Calculated properties

Ba2InUO6 [I4/m] / r2SCAN+U / barium 5p occupation number per atom 5.9 / Ba 5p-band center vs. VBM (occupied states) -11.95 eV / indium 5s occupation number per atom 0.6 / In 5s-band center vs. VBM (occupied states) -5.92 eV / indium 5p occupation number per atom 0.7 / In 5p-band center vs. VBM (occupied states) -4.02 eV
Sc4Sb3As [Cmmm] / DFT-r2SCAN / scandium 3d occupation number per atom 1.8 / occupied Sc 3d band center relative to the Fermi level -2.27 eV / antimony 5s occupation number per atom 1.6 / occupied Sb 5s band center relative to the Fermi level -9.36 eV / antimony 5p occupation number per atom 4.0 / occupied Sb 5p band center relative to the Fermi level -2.49 eV
TiNiSb [F-43m] / DFT-r2SCAN / antimony 5p occupation number per atom 3.9 / occupied Sb 5p band center relative to the Fermi level -4.66 eV
Ba2NiRhSn4 [Amm2] / DFT-r2SCAN / tin 5s occupation number per atom 1.5 / occupied Sn 5s band center relative to the Fermi level -7.33 eV / tin 5p occupation number per atom 3.0 / occupied Sn 5p band center relative to the Fermi level -2.73 eV
K3ZnIn3Br8 [R-3m] / r2SCAN+rVV10 / indium 5p occupation number per atom 0.8 / bromine 4p occupation number per atom 5.6 / Br 4p-band center vs. VBM (occupied states) -2.26 eV
La2YGa [Cmcm] / DFT-r2SCAN / gallium 4s occupation number per atom 1.2 / occupied Ga 4s band center relative to the Fermi level -5.86 eV / gallium 4p occupation number per atom 2.2 / occupied Ga 4p band center relative to the Fermi level -1.27 eV
Ti2NiAl3 [P6_3/mmc] / DFT-r2SCAN / titanium 3d occupation number per atom 2.9 / occupied Ti 3d band center relative to the Fermi level -1.54 eV / nickel 3d occupation number per atom 8.9 / occupied Ni 3d band center relative to the Fermi level -2.30 eV / aluminum 3p occupation number per atom 2.5 / occupied Al 3p band center relative to the Fermi level -3.55 eV
LaRuPtGe2 [P4/nmm] / DFT-r2SCAN / platinum 5d occupation number per atom 8.9 / occupied Pt 5d band center relative to the Fermi level -3.96 eV / germanium 4s occupation number per atom 1.4 / occupied Ge 4s band center relative to the Fermi level -9.06 eV / germanium 4p occupation number per atom 2.7 / occupied Ge 4p band center relative to the Fermi level -3.54 eV
Ti2CoPt9 [P4/mmm] / DFT-r2SCAN / titanium 3d occupation number per atom 2.8 / occupied Ti 3d band center relative to the Fermi level -3.11 eV / cobalt 3d occupation number per atom 7.5 / occupied Co 3d band center relative to the Fermi level -2.91 eV / platinum 5d occupation number per atom 8.9 / occupied Pt 5d band center relative to the Fermi level -3.77 eV
C9H8BrN3O [P-1] / r2SCAN+rVV10 / carbon 2p occupation number per atom 2.8 / C 2p-band center vs. VBM (occupied states) -4.59 eV / hydrogen 1s occupation number per atom 0.7 / H 1s-band center vs. VBM (occupied states) -5.21 eV / oxygen 2p occupation number per atom 4.6 / O 2p-band center vs. VBM (occupied states) -2.90 eV
Bi2CdRhO6 [R3] / DFT-r2SCAN / bismuth 6s occupation number per atom 1.8 / occupied Bi 6s band center relative to the Fermi level -9.26 eV / bismuth 6p occupation number per atom 1.3 / occupied Bi 6p band center relative to the Fermi level -4.50 eV / cadmium 4d occupation number per atom 9.9 / occupied Cd 4d band center relative to the Fermi level -7.81 eV
Na2PdTe2 [Cmc2_1] / r2SCAN+rVV10 / palladium 4d occupation number per atom 9.3 / Pd 4d-band center vs. VBM (occupied states) -2.63 eV / tellurium 5s occupation number per atom 1.8 / Te 5s-band center vs. VBM (occupied states) -10.89 eV / tellurium 5p occupation number per atom 4.7 / Te 5p-band center vs. VBM (occupied states) -2.30 eV